Simulation summary

Compound	Symmetry	System	Functional	Remark	Result
AuMg3Zn2	Amm2	-	LDA	-	near-Fermi-level density of states (DOS, window half-width ≈ 0.4 eV) 0.234 states/eV per atom
BaSrCuO2Se	I4/mmm	+1% biaxial strain in the (001) plane	r2SCAN+SOC	-	near-Fermi-level density of states (DOS, window half-width ≈ 0.4 eV) 0.329 states/eV per atom; total energy per atom referenced to zero strain 2.455 meV atom⁻¹; average in-plane stress (tensile positive) 1.940 GPa
Sc8Zr2ZnHg	I4/mmm	-	MS-PBEl	-	near-Fermi-level density of states (DOS, window half-width ≈ 0.4 eV) 1.282 states/eV per atom
V3Cr2W7	Immm	+3.6% (100) biaxial strain, out-of-plane dimension fixed	r²SCAN	-	near-Fermi-level density of states (DOS, window half-width ≈ 0.4 eV) 0.552 states/eV per atom; total energy per atom referenced to zero strain 67.98 meV atom⁻¹; average in-plane stress (tensile positive) 19.22 GPa
Sn3InO	Pm-3m	-	LDA	-	near-Fermi-level density of states (DOS, window half-width ≈ 0.4 eV) 0.351 states/eV per atom
HfVZnGa	F222	-	r²SCAN	-	near-Fermi-level density of states (DOS, window half-width ≈ 0.4 eV) 0.646 states/eV per atom; highest phonon frequency at q = 0 for the cell used in the calculation 248.9 cm-1
NbW3S8	R-3m	-	r2SCAN+D3(BJ)	-	near-Fermi-level density of states (DOS, window half-width ≈ 0.4 eV) 0.370 states/eV per atom; highest phonon frequency at q = 0 for the cell used in the calculation 401.6 cm-1
CoNi3Ga4Ge4	I-42m	-	r2SCAN+rVV10	-	near-Fermi-level density of states (DOS, window half-width ≈ 0.4 eV) 0.452 states/eV per atom
Sc6CoIr3Sn2	I4mm	-	PBEsol	-	near-Fermi-level density of states (DOS, window half-width ≈ 0.4 eV) 0.499 states/eV per atom; spin polarization near the Fermi level 4.87 %; G_H 49.79 GPa; Hill-averaged Young's modulus 129.5 GPa; highest phonon frequency at q = 0 for the cell used in the calculation 311.1 cm-1; maximum local spin moment 0.469 μB
Hf4GeSi	I422	-	WC	-	near-Fermi-level density of states (DOS, window half-width ≈ 0.4 eV) 0.486 states/eV per atom
AuAgSn	Imm2	-	LDA (VWN)	-	near-Fermi-level density of states (DOS, window half-width ≈ 0.4 eV) 0.365 states/eV per atom
Ti6Mo3WAl2	I4mm	-	r²SCAN	-	near-Fermi-level density of states (DOS, window half-width ≈ 0.4 eV) 0.949 states/eV per atom; highest phonon frequency at q = 0 for the cell used in the calculation 331.5 cm-1; excess enthalpy over a mechanical mixture of P4/mmm Ti3Mo2Al and P4/mmm Ti3W2Al 0.282 meV atom⁻¹
PtPd2Tl	C2/m	-	rVV10	-	near-Fermi-level density of states (DOS, window half-width ≈ 0.4 eV) 0.832 states/eV per atom
TaV3C4	Pm-3m	-	HISS	-	near-Fermi-level density of states (DOS, window half-width ≈ 0.4 eV) 0.377 states/eV per atom; G_H 261.9 GPa; Hill-averaged Young's modulus 632.0 GPa; highest phonon frequency at q = 0 for the cell used in the calculation 819.1 cm-1; excess enthalpy over a mechanical mixture of Fm-3m TaC and Fm-3m VC 79.47 meV atom⁻¹; Poisson's ratio from the Hill-averaged bulk and shear moduli 0.206
VTa4HfC6	P-3m1	-	LDA	-	near-Fermi-level density of states (DOS, window half-width ≈ 0.4 eV) 0.357 states/eV per atom
Mn2FeCoAs8	C2/m	-	r²SCAN	doubtful: it relaxed to a cell whose proportions differ from the given one's by over 8%	near-Fermi-level density of states (DOS, window half-width ≈ 0.4 eV) 0.316 states/eV per atom; spin polarization near the Fermi level -33.90 %; highest phonon frequency at q = 0 for the cell used in the calculation 298.9 cm-1; maximum local spin moment 2.934 μB